DFT results

1. OH–Si(111) with 100% coverage of the atop sites, Cl atom (in Cl3Zr; bonded to Zr; one of 3 alike) of reacted ZrCl4 (split into Cl3Zr (on O) and Cl (with no bond to the surface)), coverage 0.87 per nm²: r2SCAN+rVV10 (remark: an idealized termination; other products may be lower) bond length Cl-Zr 2.34 Å, height above the adsorbate-free surface's top heavy atom 2.6 Å